Relaxed structures from a DFT study of interstitial O near the interface of amorphous Al2O3 on amorphous In3GaZn2O8

They can include metastable forms and reference structures, such as a clean host or a free molecule. Learned potentials proposed many of the starting structures, and made any amorphous part.

A periodic cell (Al104Ga20In60O317Zn40, charge +1, net moment 1 μB), relaxed in HSE06:
541
Lattice="11 11 0 -11 11 0 0 0 26.1985" pbc="T T T"
O -3.457 9.474 0.246
O 7.536 9.463 0.238
O 0.336 10.061 0.202
O 0.315 21.061 0.202
In -2.763 3.526 0.397
In -2.748 14.526 0.392
O -5.478 7.194 0.598
O 5.537 7.175 0.605
In 2.583 3.755 0.656
In 2.586 14.749 0.655
Zn -4.075 11.234 0.79
Zn 6.927 11.221 0.801
Zn -7.411 11.346 0.761
Zn 3.605 11.331 0.769
O -1.747 5.163 1.023
Ga -5.257 5.315 1.037
O -1.76 16.174 1.022
Ga -5.256 16.297 1.045
In 3.471 7.463 1.095
O 1.317 7.71 1.135
In -1.612 9.087 1.075
O -5.001 14.202 1.141
O 6 14.193 1.129
In 3.454 18.469 1.089
O 1.301 18.714 1.131
In -1.623 20.082 1.074
O 3.873 5.22 1.42
In 0.108 6.009 1.412
O 3.873 16.223 1.412
In 0.101 17.005 1.41
Zn 0.053 2.421 1.607
Zn 0.066 13.408 1.607
O -1.819 2.259 1.713
O -7.736 9.678 1.738
O 3.277 9.666 1.749
O -1.806 13.254 1.7
Zn -9.673 9.712 1.944
Zn 1.338 9.701 1.949
O -7.698 13.034 1.919
O 3.311 13.027 1.922
O 1.054 3.974 2.27
O 1.055 14.972 2.264
O -1.523 7.486 2.402
O -5.134 11.124 2.428
O 5.864 11.131 2.434
O -1.541 18.487 2.403
O -2.126 10.486 2.586
O 8.858 10.49 2.582
O -10.134 11.797 2.57
O 0.875 11.788 2.567
O -4.461 5.675 2.742
Zn -2.517 5.719 2.723
Zn -2.532 16.724 2.725
In -5.635 13.123 2.768
In 5.372 13.134 2.771
O -4.473 16.665 2.758
O -7.091 7.267 3.14
O 3.918 7.259 3.153
Zn 4.136 5.159 3.422
Zn 4.127 16.172 3.414
Zn -2.118 2.699 3.548
Ga -0.655 11.078 3.501
Ga 10.332 11.086 3.493
Ga -8.648 12.532 3.478
Ga 2.361 12.519 3.477
Zn -2.115 13.694 3.534
O 0.583 6.494 3.615
In -6.736 9.438 3.567
O 0.27 9.433 3.647
In 4.26 9.425 3.589
O 0.566 17.491 3.605
O 0.251 20.436 3.633
O -1.55 4.485 4.027
O -3.83 12.948 3.951
O 7.165 12.953 3.96
O -1.556 15.481 4.016
Ga -0.781 7.729 4.113
In -3.734 10.692 4.148
Ga -0.799 18.728 4.111
O -4.864 8.929 4.196
O 6.138 8.924 4.204
In 7.263 10.69 4.161
O -6.262 14.488 4.185
O 4.739 14.508 4.185
In 0.657 4.429 4.312
Zn 2.328 7.084 4.306
O -7.477 11.333 4.29
O 3.512 11.315 4.307
In 0.652 15.424 4.305
Zn 2.31 18.093 4.279
O -0.971 1.456 4.627
In -4.556 6.899 4.57
In 6.431 6.896 4.589
O -0.956 12.463 4.617
O 2.68 5.249 4.84
O 2.667 16.261 4.828
O 1.772 2.566 4.893
O 1.778 13.564 4.882
O -2.45 7.136 4.997
O -2.459 18.125 5.002
O -8.066 8.688 5.224
O 2.953 8.669 5.259
Zn 1.202 9.475 5.401
Zn 1.178 20.484 5.383
O -2.189 10.161 5.606
O 8.805 10.153 5.624
In -4.684 13.875 5.614
In 6.32 13.873 5.625
O -4.128 4.985 5.676
O -4.142 15.981 5.685
O -0.16 8.095 5.905
O -0.166 19.089 5.893
Zn -6.66 11.502 6.035
O -4.644 11.493 6.001
O 6.359 11.478 6.011
In -2.039 15.971 6.045
In -2.031 4.969 6.061
Zn 4.343 11.473 6.053
In 3.114 3.863 6.228
In 3.131 14.859 6.191
O 0.114 4.855 6.29
O -5.817 6.93 6.251
O 5.187 6.929 6.288
O 0.106 15.835 6.282
Zn 1.159 1.583 6.537
In -1.848 12.035 6.482
In 9.151 12.029 6.503
Zn 1.171 12.573 6.521
O -6.475 13.381 6.623
O 4.521 13.367 6.6
O -2.886 2.937 6.768
In -2.124 8.394 6.824
O -2.882 13.933 6.756
In -2.128 19.387 6.849
O -9.85 10.644 6.877
O 1.179 10.64 6.891
Zn 0.374 6.57 7.072
In -7.124 8.221 7.09
In 3.897 8.223 7.15
Zn 0.37 17.556 7.051
Zn -5.134 5.46 7.3
Zn -5.131 16.451 7.324
O -0.408 2.039 7.497
O -0.395 12.994 7.503
O -1.658 6.414 7.648
O -6.664 10.263 7.592
O 4.338 10.252 7.617
O -1.658 17.394 7.638
O 2.132 13.824 7.744
O 2.125 2.815 7.772
O 1.779 7.743 7.9
O 1.775 18.736 7.862
O 7.194 8.72 8.028
O -3.818 8.754 7.975
In 6.461 10.733 8.017
In -4.549 10.76 8.005
O 4.168 4.698 8.087
O 4.176 15.696 8.064
Ga 0.931 9.455 8.242
Ga 0.901 20.435 8.209
O 8.373 11.549 8.432
O -2.635 11.55 8.414
In -6.987 13.514 8.706
In 4.022 13.518 8.679
O -0.817 9.156 8.838
In -3.208 13.759 8.85
O -0.833 20.091 8.791
O -4.181 4.839 8.926
O 5.971 12.705 8.93
In 7.784 13.774 8.864
O -4.179 15.786 8.932
O -5.04 12.688 8.973
In 0.349 2.993 9.121
In 0.384 14.01 9.077
O -6.638 7.97 9.173
Zn -2.38 16.582 9.239
Zn -2.357 5.59 9.265
O 4.396 7.984 9.254
O -1.575 3.837 9.749
O -1.541 14.841 9.719
In -4.473 8.073 9.818
O -9.192 9.628 9.812
In -7.072 10.069 9.768
Zn 2.243 18.499 9.816
Zn 2.215 7.498 9.86
In 6.565 8.132 9.934
O 1.833 9.631 9.853
In 3.971 10.068 9.854
O 3.301 12.034 9.942
In 4.759 5.233 10.04
O -7.728 12.035 9.97
In 4.791 16.22 10.025
O -4.968 10.079 10.245
O 6.079 10.17 10.202
In -1.697 11.092 10.189
In 9.246 11.097 10.241
O -0.121 1.289 10.348
Ga -0.883 19.033 10.349
O 1.735 3.763 10.441
O -2.531 7.192 10.43
Ga -0.887 8.065 10.383
O -0.097 12.33 10.355
O 1.76 14.77 10.419
O -2.515 18.142 10.455
Zn -9.471 11.431 10.641
Zn 1.557 11.449 10.642
O 0.476 6.914 10.695
O -6.436 14.274 10.724
O 4.598 14.267 10.688
O 0.509 17.92 10.67
Zn 5.942 12.634 10.922
O -3 12.705 10.893
O 7.96 12.697 10.921
Zn -5.019 12.818 10.982
O 3.158 6.306 11.075
O 3.176 17.32 11.073
O -5.043 6.506 11.154
O 5.985 6.459 11.175
Ga 2.984 13.833 11.546
O -1.21 20.491 11.531
O -1.196 9.528 11.56
Ga -8.072 13.81 11.575
In -1.712 13.999 11.838
In -1.829 2.994 11.941
In 1.358 5.323 11.921
O -7.314 9.48 11.911
In 1.394 16.337 11.872
O 3.719 9.525 12.014
Zn -3.183 6.442 12.195
Zn -3.162 17.312 12.195
In -6.567 7.46 12.325
In 4.462 7.467 12.294
O -8.902 12.308 12.325
O 2.172 12.341 12.285
Zn -5.401 10.27 12.353
O -0.216 15.138 12.534
O -0.215 4.001 12.55
O -3.043 4.595 12.711
O 6.218 8.546 12.697
O -5.54 12.115 12.667
O 5.36 12.222 12.696
O -3.075 15.443 12.717
O -4.819 8.509 12.767
Zn 5.51 10.333 12.773
O 2.896 15.136 12.84
O 2.858 4.108 12.871
O -0.872 12.444 13.237
O -0.979 1.364 13.317
Ga -1.097 8.977 13.346
Ga -1.118 19.936 13.31
In -8.576 9.537 13.529
O -2.332 18.532 13.533
Ga 0.831 1.48 13.614
O -2.345 7.625 13.55
Ga 0.951 12.467 13.592
In 2.46 9.438 13.658
O 0.613 19.399 13.725
O 0.602 8.411 13.77
O 3.392 7.527 14
O 0.839 5.699 14.059
O -7.637 7.716 14.058
O 1 16.663 14.129
Ga 5.933 13.017 14.22
Al -0.099 4.259 14.283
Ga -5.043 12.681 14.334
O -5.387 14.58 14.31
O 5.666 14.853 14.29
Al -3.653 15.034 14.326
Al 0.016 15.241 14.262
Al -3.505 4.231 14.373
Zn 3.825 4.279 14.43
Zn 3.817 15.362 14.418
O 7.736 13.428 14.467
In 7.106 8.52 14.581
In -3.908 8.607 14.603
O -9.628 10.952 14.571
O 1.357 10.964 14.566
O -3.287 13.274 14.639
O 6.366 10.467 14.677
O 0.902 2.887 14.784
O 9.409 9.908 14.835
O -4.808 10.505 14.772
O 0.991 13.87 14.763
O -1.657 9.966 14.866
Al 0.731 7.125 14.999
Al 0.757 18.131 14.964
In -1.632 12.133 15.136
In 9.158 12.08 15.23
O -1.574 4.532 15.27
O -1.426 15.404 15.285
O -3.786 5.703 15.405
O -3.744 16.537 15.376
O 3.099 9.385 15.711
O -7.613 9.716 15.716
Al 3.645 7.617 15.835
O 4.04 5.733 15.871
O -0.769 7.321 15.923
O 5.632 7.63 15.916
Al -7.338 7.665 15.871
O -6.089 12.412 15.909
O 5.274 12.566 15.948
O 4.011 16.811 15.865
O -0.8 18.232 15.852
O -5.438 7.733 15.95
Al -6.045 10.634 15.986
Al -2.065 16.956 15.973
Al -2.162 6.193 16.088
O 1.942 6.903 16.225
O 1.938 18.035 16.243
O 2.975 3.525 16.302
Al 1.867 10.528 16.272
Al -9.169 10.567 16.274
Al 6.166 11.056 16.305
O 3.041 14.561 16.279
Al -1.241 19.933 16.307
Al 5.733 5.802 16.397
Al -5.289 5.86 16.416
Al -1.26 9.015 16.384
O -2.95 8.152 16.546
Al 1.192 2.668 16.563
O 8.073 8.402 16.607
Al 1.293 13.661 16.551
O -0.64 2.1 16.71
Al 2.368 5.208 16.689
O -0.549 13.067 16.703
Al 2.369 16.259 16.67
O 7.849 11.401 16.792
O 0.343 9.73 16.926
O -8.976 12.157 16.906
O 2.126 12.15 16.865
O 0.331 20.687 16.896
O 0.635 4.373 17.011
O -2.747 11.349 17.002
Al -6.519 13.814 16.966
Al 4.55 13.862 16.966
O 0.698 15.368 16.998
Al -1.196 14.66 17.245
O -5.301 15.117 17.226
O 5.69 15.205 17.243
Al -1.268 3.704 17.265
O 5.513 9.821 17.374
Al 6.518 8.237 17.474
Al -4.513 8.26 17.508
O -5.561 9.841 17.476
O -2.272 10.26 17.536
O -2.171 5.271 17.631
O -2.131 16.206 17.588
O -2.974 13.89 17.753
O 8.006 13.941 17.776
O 3.872 7.745 17.851
O -7.186 7.773 17.874
O -4.488 6.431 17.998
O -4.423 17.372 17.955
Al -3.78 4.49 18.133
Al -3.759 15.46 18.099
O -8.411 10.258 18.203
O 2.616 10.272 18.215
Al 4.098 9.4 18.329
Al 7.908 12.287 18.321
O 2.531 5.321 18.442
O 2.543 16.342 18.426
Al -6.944 9.38 18.469
Al -3.112 12.373 18.548
O -6.838 13.02 18.488
O 4.207 13.05 18.465
Al 0.862 9.646 18.671
Al -8.507 12.147 18.747
Al 2.554 12.145 18.712
O 1.448 13.616 18.74
Al 0.824 20.645 18.661
O 1.403 2.623 18.761
Al 2.707 6.978 18.938
Al 1.095 15.413 19.048
Al 2.675 17.98 18.97
O -0.826 3.559 19.114
Al 1.064 4.42 19.059
O 6.463 11.642 19.136
O -0.782 14.543 19.092
O 1.341 8.028 19.166
O 6.79 8.534 19.225
O -4.211 8.571 19.25
O -4.543 11.648 19.204
O 1.315 19.043 19.185
O -0.865 20.139 19.237
O -0.811 9.142 19.306
O 9.31 11.934 19.348
O 0.025 5.811 19.438
O 0.042 16.804 19.426
Al -0.154 1.92 19.487
O -10.216 11.257 19.512
O 0.793 11.261 19.519
O -1.682 12.005 19.493
Al -0.097 12.916 19.509
Al -3.824 6.837 19.715
Al -3.815 17.81 19.684
O -3.554 4.792 19.883
Al -1.595 5.095 19.893
Al -0.346 7.483 19.916
O -3.527 15.747 19.855
Al -1.576 16.069 19.881
Al -0.368 18.478 19.9
O -2.105 6.865 20.02
Al -5.972 12.567 20.002
Al 5.073 12.578 19.971
O -2.099 17.834 19.997
O 4.516 9.393 20.121
O -6.499 9.382 20.199
Al 9.456 10.401 20.234
Al -4.641 10.019 20.32
Al 6.357 10.015 20.259
Al -1.525 10.405 20.271
O -7.7 11.899 20.435
O 3.335 11.921 20.405
O 3.424 6.803 20.537
O 3.415 17.819 20.559
O 1.806 4.348 20.885
O -5.093 6.434 20.908
O 5.915 6.413 20.872
O 1.827 15.351 20.88
O 7.949 10.229 21.03
O -5.109 13.857 20.974
O 5.892 13.869 20.979
O -3.039 10.242 21.066
O 0.42 1.947 21.228
O 0.466 12.949 21.24
Al -6.193 7.796 21.344
Al 4.807 7.794 21.286
Al -4.889 15.661 21.322
Al 6.113 15.671 21.334
Al -10.067 11.239 21.438
Al 0.954 11.233 21.441
O -5.47 11.396 21.399
O 5.558 11.398 21.361
O -8.968 9.851 21.537
O 2.063 9.856 21.531
Al -7.249 10.502 21.522
Al 3.781 10.515 21.466
O -1.198 4.682 21.589
Al 2.916 5.525 21.629
O 0.122 7.473 21.626
O -1.185 15.663 21.578
Al 2.919 16.53 21.644
O 0.103 18.473 21.614
O -0.591 10.459 21.734
O 10.388 10.452 21.706
O 6.141 8.823 21.941
O -4.845 8.833 21.973
Al 1.332 3.136 22.071
Al 1.367 14.14 22.077
O 4.332 4.599 22.203
O 4.33 15.606 22.221
Al -4.51 12.707 22.319
Al 6.494 12.705 22.305
Al 1.676 8.184 22.381
Al 1.654 19.19 22.382
Al 0.071 5.788 22.493
Al 0.068 16.787 22.482
O -7.414 8.326 22.593
O 3.597 8.29 22.572
Al 7.523 9.611 22.625
Al -3.46 9.618 22.662
O -2.851 13.326 22.69
O 8.15 13.325 22.683
O -3.848 4.879 22.84
O 1.852 6.327 22.783
O -3.844 15.874 22.825
O 1.842 17.342 22.78
Al -2.193 4.15 22.962
O 2.736 13.448 23.017
O -8.282 13.461 23.012
Al -2.187 15.151 22.958
O 0.579 4.071 23.315
O 3.962 10.943 23.274
O -7.063 10.955 23.308
O 0.603 15.081 23.311
Al -0.562 10.032 23.422
O 1.001 11.446 23.421
O -10.017 11.457 23.406
O -2.06 19.928 23.44
Al -0.589 21.028 23.402
O -2.039 8.939 23.464
O 6.991 11.104 23.534
Al -6.888 14.428 23.516
Al 4.126 14.418 23.52
O -4.009 11.114 23.555
O -1.237 5.914 23.73
O -5.449 13.407 23.688
O 5.562 13.399 23.689
O -1.248 16.908 23.711
O 0.701 19.839 23.85
O 0.724 8.834 23.855
Al -8.396 11.903 23.878
Al 2.631 11.879 23.87
O 4.966 6.445 24.08
O -6.024 6.486 24.058
Al -4.485 5.795 24.234
Al -6.904 7.941 24.22
Al 4.101 7.911 24.203
Al -4.487 16.772 24.229
Al -5.621 10.837 24.341
Al 5.387 10.809 24.326
Al -2.445 12.562 24.258
Al 8.545 12.561 24.253
Al -1.791 7.409 24.397
Al -1.801 18.404 24.382
O 9.803 11.339 24.544
O -1.684 3.384 24.594
O -1.181 11.349 24.558
O -1.663 14.381 24.59
O -3.487 7.157 24.823
O -5.665 9.135 24.819
O 5.343 9.107 24.798
O -3.49 18.131 24.82
Al 0.054 3.835 24.958
Al 0.075 14.831 24.952
O 2.783 8.045 25.345
O -7.014 14.398 25.301
O 3.996 14.389 25.303
O 2.765 19.055 25.345
Al 0.493 0.596 25.35
Al 0.522 11.597 25.352
O -8.692 11.618 25.547
O 2.339 11.605 25.544
O -4.421 4.667 25.595
Al 0.984 8.411 25.614
O -3.553 12.809 25.636
O 7.444 12.799 25.636
Al -5.329 13.603 25.587
Al 5.666 13.567 25.588
O -4.428 15.629 25.58
Al 0.963 19.414 25.611
O 0.409 2.313 25.845
O -0.774 7.78 25.781
Al -4.499 8.237 25.811
Al 6.502 8.218 25.804
O -5.83 11.782 25.833
O 5.175 11.753 25.821
O 0.448 13.316 25.846
O -0.789 18.777 25.769
O 1.01 4.919 25.97
O 1.013 15.925 25.968
